When the band of the antisymmetric C-H stretch of CH3 bonded to O (6 modes per cell) at the reacting site after the step O-H* + Si(nPr)(OMe)3 → O-Si(OMe)3* + C3H8 on α-cristobalite SiO2(101) with a single-silanol density of 4.9 nm⁻² (1.6 nm² cell) is calculated with r2SCAN+rVV10 (remark: such values missed their lab check in r2SCAN+rVV10; the product may have lower forms), the harmonic wavenumber (intensity-weighted mean) is 3109 cm-1, the anharmonic wavenumber (Morse estimate) is 2979 cm-1 and the harmonic wavenumber with D in place of H is 2307 cm-1.